First-principles data

Q: What does GGA-PBEsol give for HoSb₂O₄I (space group P4/mmm, no. 123)?
A: The density is 7.411 g/cm³, the mean distance to the nearest neighbour is 2.353 Å, the lattice constant a is 3.799 Å, the lattice constant c is 9.304 Å and the mean distance from the Sb site to its 4 nearest neighbours is 2.164 Å.